Computed values

We ran HSE06 hybrid DFT on a Ge dopant on a P site (Ge_P) in 3C-GaP (net magnetization 1 μB (q = 0), 0 μB (q = -1)) (remark: from an extrapolated curve; such values missed their lab check) and found that its Franck–Condon shift dFC in charge state 0, from the geometry of charge state -1 is 0.15 eV and its SHR in charge state 0, from the geometry of charge state -1 is 7.3. When the band of the Si-O stretch of OH bonded to Si (one mode per cell) at the reacting site after the step O-H* + Ru(EtCp)(dmpd) → O-Ru(EtCp)* + Hdmpd (dmpd = 2,4-dimethylpentadienyl) on hydroxylated α-cristobalite SiO2(101) (single silanols, 4.9 OH/nm²) (lateral cell size 1.6 nm²) is calculated with rev-vdW-DF2 (remark: the product may have lower forms), the mean length of the bonds involved in the stretch is 1.642 Å. When the etch step (*N)SiF3 + HF(g) + H2O(g) → *NH + H2O(g) + SiF4(g) (HF breaking the last Si-N back bond, with H2O as the proton's relay; once the site has reacted with 2 HF) on amorphous Si3N4 slab bearing 4.3 NH2 and 4.3 NH per square nanometer of surface (surface Si with pre-reaction bonds to F of 1.58, 1.58 and 1.58 Å and to N of 1.67 Å, of which the 1.67 Å one breaks, lateral cell area 1.16 nm²) is calculated with r²SCAN+rVV10 (remark: this method missed its lab check on barriers; a proton is already shared or passed in the adsorbed state; its edge-sharing tetrahedra may be unusually reactive; one patch of a glass that a learned potential made; one site of one small amorphous model; the surface is metastable, as it has a lower form), the E(TS) − E(adsorbed reactants) is 1.35 eV. When the Ru(0001)/β-Si3N4(0001) CSL heterointerface containing Mg (one solute per 1.58 nm² of interface, lattice-matched at 25:3 surface cells with a 30° twist, mismatch strain of 2.6% and 2.6% taken up by Si3N4) is calculated with r2SCAN meta-GGA (remark: not checked against measurements; an idealized interface, with no sites tried inside the Si3N4; the fracture surfaces are metastable; includes a transfer of charge that parted faces wouldn't have), the surface segregation energy, substitutional solute in bulk Ru to the Si3N4 fracture surface, negative if bound is -2.58 eV. We ran r2SCAN meta-GGA on the C–N complex (C_S–N_S) in tungstenite (WS2) [P6_3/mmc, #194] (2H polytype, at the measured lattice, charge -1, C3v symmetry, local vibrational mode: the 4th highest of 4, shared by the defect's C and N) (remark: may lie within the host's longitudinal optical band) and found that its ν_harm is 467 1/cm, its harmonic vibrational frequency with the defect's ¹⁴N replaced by ¹⁵N is 462 1/cm and its vibrational frequency in the harmonic approximation with the defect's C labelled as ¹³C rather than ¹²C is 463 1/cm. We ran DD-PBE0 on HSE06 geometries on a Pt dopant on a Ga site (Pt_Ga) in β-Ga2O3 [C2/m, #12] (charge state 0, total spin 1/2, Ga site with CN = 6 (avg. Ga–O 2.00 Å), point group ≈ C1) and found that its summed spin population Σρ(Ga) is 0.01 electrons, its summed spin population Σρ(O) is 0.36 electrons and its summed spin population Σρ(Pt) is 0.64 electrons. We ran r2SCAN meta-GGA on an O atom (bonded to 3 In; to 4 In without the defect; 2.65 Å from the defect) at an O vacancy (charge +2; the missing O was bonded to 3 In; nearest metals In at 2.0 Å, In at 2.3 Å, Zn at 3.3 Å, In at 3.3 Å and In at 3.6 Å) in indium zinc oxide (amorphous, 2 In per 1 Zn) (remark: not checked against measurements; a learned potential made the glass; the structure isn't a minimum in HSE06; includes a lasting rearrangement of the glass; without the cell's charged background, about 0.2 eV higher per unit of positive charge; with the core hole its sign may differ) and found that its initial-state ΔBE(O 1s) vs. the O mean in the defect-free film is -0.25 eV and its initial-state O 1s core-level binding energy shift relative to the same atom in the defect-free structure is -0.03 eV. When Al(CH3)BrCl adsorbed on Al-terminated D023-ZrAl3(110) is calculated with rev-vdW-DF2 (remark: this method missed its lab check on binding energies), the harmonic ΔG_ads at 200 °C, 10 Pa is -0.65 eV, the harmonic ΔG_ads at 300 °C, 10 Pa is -0.38 eV and the harmonic ΔG_ads at 400 °C, 10 Pa is -0.12 eV. When Ta adsorbed on free-standing single-layer 2H-MoS2 is calculated with HSE06 hybrid DFT (remark: the adatom has sunk in, nearly as a split interstitial; the same atoms are lower as another defect; such values missed their lab check), the acceptor ionization energy (-/0) is 2.07 eV, the charge-state transition level (-/0) under the CBM is 0.15 eV and the (0/-1) charge transition level relative to the vacuum level is -4.31 eV. We ran r2SCAN meta-GGA on O-site-doped InGaZnO4 (R3m, H/(H + O) = 1 at.%, N_H = 4.9×10²⁰ cm⁻³) (Ga and Zn each in their own layers, supercell of neutral dopants, dopant site with 1 Ga and 3 Zn nearest neighbors, lattice constants from undoped r2SCAN, SOC not included) (remark: not checked against measurements) and found that its EF − E_CBM of the pure host at equal electron concentration with a homogeneous compensating background charge is 0.789 eV. We ran r²SCAN+rVV10 on the reaction Si-O + CH3OH → Si-OCH3 + H-O of one molecule with one Si-O bond in non-crystalline HfSiO4 (on average for 3 bonds taken as representative) (remark: this method missed its lab check on reaction energies; a learned potential made the glass; the search is unsure in glasses with a metal; at some sites the attacked bond doesn't fully break) and found that its overall reaction energy from the free gas molecule and guest-free glass to the product (negative if downhill) is 0.73 eV. We ran r2SCAN meta-GGA on near-interfacial V_O defect containing 2 added H atoms, a-La2O3 on a-HfO2 (0.5 Å into the a-HfO2 from interface 1) (remark: one site in one model; not checked against measurements) and found that its binding energy of 2 H atoms relative to separate interstitials 3.5 Å into amorphous HfO2 (positive if bound), Fermi level at the amorphous La2O3 conduction-band edge is 0.49 eV. When reacted Ta(NMe2)5 (turned into C10H31N5Ta (with H from the slab, on O)) on hydroxylated m-ZrO2(-111) slab with 4.5 bridge-bonded OH per nm² of surface (at a coverage of 0.75/nm²) is calculated with r²SCAN on r²SCAN+rVV10 geometries (remark: other products may be lower), the vacuum level (VL) shift due to the adsorbate, referenced to the adsorbate-free surface is -0.57 eV. We ran r2SCAN meta-GGA on an excess Ga atom in non-crystalline Ta50N32O18 (relaxed from the largest voids, site-averaged) (remark: not checked against measurements; a learned potential made the glass) and found that its solution energy relative to bulk Ga is 0.72 eV. We ran HSE06 hybrid DFT on the Al–vacancy complex (Al_C–Va_C) in cubic diamond (C) (charge -1, spin 1, about D3d symmetry, nucleus: C with 4 C at 1.52 to 1.55 Å, 1.52 Å from the atom with the most spin, mean of 6 alike) and found that its ¹³C isotropic hyperfine parameter a_iso is -4.53 MHz, its ¹³C anisotropic hyperfine parameter b (A∥ = a + 2b) is 0.42 MHz, its local spin population from Voronoi analysis is -0.002 electrons, its site-projected net spin of s character (PAW sphere) is -0.001 electrons and its atomic p spin population ρp (PAW sphere) is -0.004 electrons. When polar orthorhombic (Pca21) ZrO2 with Sr on 3.12% of the cation sites, compensating vacancies on 1.56% of the O sites and uncompensated vacancies on 3.12% of the O sites (stress-free, one quasi-random Zr31SrO61 cell, uniform polarization reversal with oxygen crossing the cation planes, through Pbcm) is calculated with r²SCAN+rVV10, the mean anion–cation relative displacement is 0.713 Å and the effective charge of an anion over its travel is -2.01 e. We ran harmonic transition-state theory on rev-vdW-DF2 on the reaction MoCl5* → MoCl4* + Cl* on Si-terminated tetragonal MoSi2(112) precovered with 3.2 N(CH3)2 per nm² (simulation cell of 1.24 nm² in the surface plane) (remark: this method missed its lab check on clean surfaces' barriers; may be too fast, as any rise to the separated fragments isn't counted) and found that its base-10 logarithm of the forward reaction rate constant in s⁻¹ at 200 °C is 9.6, its base-10 logarithm of the forward reaction rate constant in s⁻¹ at 300 °C is 10.1, its base-10 logarithm of the forward reaction rate constant in s⁻¹ at 400 °C is 10.5 and its log10 of the reactive uptake coefficient at 300 °C, excluding site blocking by the layer is 0.0. When Pd at the coincidence interface of Cu(111) with Ta-terminated rock-salt TaN(111) (one solute atom per 0.72 nm², matched at 13:9 surface cells, rotated by 13.9°, TaN strained by -2.3% and -2.3%) is calculated with r2SCAN meta-GGA (remark: not checked against measurements; an idealized interface, with no sites tried inside the TaN; the partner has distorted; the conductor would break within itself first), the free-surface segregation energy in copper, solute on the Cu fracture surface, referenced to a bulk substitutional site (negative if bound) is -0.19 eV. When an O atom (bonded to 3 Ga; 3.14 Å from the defect) at interstitial H (charge -1; as H on metal; nearest metals Ga at 1.6 Å, Ga at 3.3 Å, Ga at 3.4 Å, Ga at 3.5 Å and Ga at 3.5 Å) in gallium zinc oxide (amorphous, 2 Ga per 1 Zn) is calculated with LAK on r²SCAN geometries (remark: such values missed their lab check; a learned potential made the glass; usually not the lowest form at this charge), the ¹⁷O NMR quadrupolar coupling parameter C_Q is 5.67 MHz. We ran a mean-field microkinetic model on rev-vdW-DF2 (worse than guessing on published processes) on thermal ALD of Al3Ti on Al-terminated Al3Ti(110) from Ti(C6H6)2, then AlH3(N(CH3)3) (doses: 10 Pa for 2 s then 100 Pa for 10 s, with 5 s purges) (remark: this model missed its lab check; the model has no sink for the precursor's carbon, so any that stays limits growth; the cycles deposit an excess of the co-reactant's metal; the co-reactant alone keeps depositing its own metal) and found that its net per-cycle Al growth at 300 °C is 1.2e+07 atoms/nm² and its net per-cycle Ti growth at 300 °C is 0.00 atoms/nm². We ran HSE06 ΔSCF on a Hf atom (bonded to 5 O at 2.00 to 2.11 Å; 2.1 Å from the defect's centre; 3.8 Å into the amorphous Hf0.5Zr0.5O2 from the SiO2/Hf0.5Zr0.5O2 interface nearest the channel's lower face) at an O vacancy (charge 0; 2.8 Å into the amorphous Hf0.5Zr0.5O2 from the SiO2/Hf0.5Zr0.5O2 interface nearest the channel's lower face) in a stack of (001) silicon with Hf0.5Zr0.5O2 over an interlayer of SiO2 (remark: atoms' shifts narrowly missed their lab check; one small model of the interface; a final state kept from drawing electrons into an empty level; the frozen core made Hf's shifts 21% too large in test molecules) and found that its ΔBE(Hf 4f) vs. the interior mean of defect-free amorphous Hf0.5Zr0.5O2 is -0.74 eV. When the N–H complex (N_O–H_i) in theta-Al2O3 [C2/m, #12] (charge +1, spin 1/2, on the O site with 3 Al at a mean 1.79 Å, about C1 symmetry, nucleus: O with 3 Al at 1.75 to 1.89 Å, 2.6 Å from the atom with the most spin) is calculated with r²SCAN on HSE06 geometries (remark: this charge is never the stable one; in a test radical the isotropic part was over 25% off the all-electron value), the ¹⁷O isotropic hyperfine coupling constant is -25.0 MHz and the anisotropic part b of the ¹⁷O hyperfine interaction (A∥ = a_iso + 2b) is -10.9 MHz. When the formation of solid Ti5Si3 via 5 Ti(N(CH3)2)4(g) + 9 SiH2I2(g) → Ti5Si3(s) + 6 SiHI3(g) + 20 CH3NCH2(g) + 16 H2(g) is calculated with ωB97M-V with measured sublimation enthalpies and rev-vdW-DF2's formation energy of the solid (remark: this method missed its lab check), the ΔH(298 K) of reaction is 20.10 eV. We ran r2SCAN meta-GGA on a Ga atom (bonded to 4 O; 3.29 Å from the defect) at an O vacancy holding two H (charge 0; as two H on metals; the missing O was bonded to 1 In and 2 Ga; nearest metals Ga at 2.0 Å, Ga at 2.1 Å, In at 2.4 Å, In at 2.9 Å and Ga at 3.6 Å) in amorphous In-Ga oxide (In:Ga = 2:1) (remark: such values missed their lab check; a learned potential made the glass) and found that its ⁷¹Ga quadrupole coupling constant (C_Q) is 14.7 MHz and its EFG asymmetry parameter η is 0.62.